Computed values

crystal  system  functional  remark  partial charge of the reacting O atom at the transition state from Bader analysis [e]  partial charge of the reacting H atom at the transition state from Bader analysis [e]  partial charge of the reacting Al atom at the transition state from Bader analysis [e]  partial charge of the reacting C atom at the transition state from Bader analysis [e]
a-SiO2 slab with 4.1 surface OH per nm²  reaction O-H* + AlMe2(OiPr) → O-AlMe(OiPr)* + CH4 (AlMe2(OiPr) = isopropoxodimethylaluminium) at a full inhibitor layer of acetic acid (bound by AcOH + OH* → C2H3O2* + H2O; 3.4 per nm²), A = 1.45 nm² per cell  r2SCAN+rVV10  an unconfirmed saddle; one patch of a glass that a learned potential made; the slab has a lower form  -1.53  0.44  2.50  -0.64